Simulation summary

Mg2GeO4 (Imma), Bi substituting for Ge, 25% Bi | HSE06 | calculated largest energy gap near the Fermi level 2.230 eV | calculated gap between the highest occupied and lowest unoccupied levels 0.000 eV; vs measured: Mg2GeO4 (spinel, Fd-3m): optical gap 5.1 eV (film, spectroscopic ellipsometry)